DFT results

underdense amorphous InGaZnO4 of density 4.75 g/cm³, O atom (bonded to 1 In, 1 Ga and 1 Zn; 3.97 Å from the defect) at interstitial H (charge -1; as a hydroxyl; nearest metals Ga at 2.3 Å, Zn at 2.5 Å, Ga at 2.7 Å, Ga at 2.8 Å and Zn at 3.0 Å); r2SCAN meta-GGA (remark: not checked against measurements; a learned potential made the glass; it may ionize in a larger cell; metals trap two of the electrons, and in HSE06 such forms are almost never as stable as charge +1; includes a lasting rearrangement of the glass; without the cell's charged background, about 0.2 eV higher per unit of positive charge; with the core hole its sign may differ); initial-state O 1s binding-energy shift (relative to its element's mean in the defect-free film) -0.29 eV; initial-state O 1s binding-energy shift (relative to the same atom without the defect) -0.48 eV
amorphous SiO2 surface with an OH density of 4.1 nm⁻², C6H6 adsorbed, 1.45 nm² of surface per supercell; ωB97M-V//r²SCAN+rVV10 (remark: not checked against measurements; one patch of a glass that a learned potential made; the slab has a lower form); molecular adsorption energy (negative if bound) -0.70 eV
initially bare wurtzite ZnO(10-10), after replacing 3.0 O per nm² by 2 F each, 1.34 nm² cell; RPBE//r²SCAN+rVV10; shift of the vacuum level from the unmodified surface (against the potential deep in the slab) 0.89 eV
near-interface oxygen vacancy in a-HfO2/a-In3GaZn2O8, 0.8 Å into the amorphous HfO2 from interface 1, total charge +2, reaction: H in the O vacancy + H on a nearby anion → the vacancy + H2; HSE06 + transition-state theory with a kT/h prefactor (remark: one path at one site in one model; may include a change elsewhere in the stack; not checked against measurements); log10 of the zero-point-corrected reverse rate per second (at 125 °C) 0.5; log10 of the zero-point-corrected reverse rate per second (at 400 °C) 5.8